Simulation summary

a calculation of effective masses (r2SCAN on HSE06's structure, without spin-orbit coupling) run on Ga2AlN3 (space group Imm2) finished: vertical energy spacing from the valence band edge to the next band below = 0.04 eV
a calculation of effective masses (r2SCAN on HSE06's structure, without spin-orbit coupling) run on Cs2SiH6 (space group Fm-3m) finished: vertical energy spacing from the valence band edge to the next band below = 0.55 eV
r2SCAN+rVV10 run on SrSbO2Cl (space group Cmcm) finished: vertical energy spacing from the valence band edge to the next band below = 1.29 eV, smallest energy separation to the next band among states near the valence band maximum = 1.05 eV, absolute VBM offset between spin channels = 0.00 eV
a calculation of effective masses (r2SCAN on HSE06+D3's structure, without spin-orbit coupling) run on indium selenide In2Se5 (space group C2/c) finished: vertical energy spacing from the valence band edge to the next band below = 0.01 eV